Simulation summary

At the DFT-r2SCAN level, Ag diffusion via vacancies in TaN in P-62m, hexagonal (occupying the Ta lattice site, associated with a missing Ta atom) shows a Bader charge of Ag (in the lowest state) of 0.40 e, a magnetic moment of Ag (in the lowest state) of 0 μB, a relaxation volume (in the lowest state) of -3.3 Å³, a shortest Ag-N distance (in the lowest state) of 2.35 Å and a shortest Ag-Ta distance (in the lowest state) of 3.04 Å.